First-principles data

amorphous oxide with a metal composition of In:Ga:Zn = 2:1:3, O atom (bonded to 1 In, 1 Ga and 1 Zn; 3.84 Å from the defect) at an O vacancy holding two H (charge +2; as one H on metal and a hydroxyl; the missing O was bonded to 2 In and 2 Zn; nearest metals In at 2.1 Å, In at 2.2 Å, Zn at 2.6 Å, Zn at 3.1 Å and Zn at 3.2 Å)
functional: r2SCAN
remark: not checked against measurements; a learned potential made the glass; without the cell's charged background, about 0.2 eV higher per unit of positive charge; with the core hole its sign may differ
initial-state O 1s binding-energy shift (relative to its element's mean in the defect-free film): 0.19 eV
initial-state O 1s binding-energy shift (relative to the same atom without the defect): 0.13 eV

amorphous oxide with a metal composition of In:Ga:Zn = 2:3:1, O atom (bonded to 2 In and 1 Ga; 3.55 Å from the defect) at interstitial H (charge -1; as H on metal; nearest metals Ga at 1.6 Å, In at 2.0 Å, Zn at 3.0 Å, Ga at 3.1 Å and In at 3.5 Å)
functional: r2SCAN
remark: not checked against measurements; a learned potential made the glass; usually not the lowest form at this charge; includes a lasting rearrangement of the glass; without the cell's charged background, about 0.2 eV higher per unit of positive charge; with the core hole its sign may differ
initial-state O 1s binding-energy shift (relative to its element's mean in the defect-free film): -0.26 eV
initial-state O 1s binding-energy shift (relative to the same atom without the defect): 0.13 eV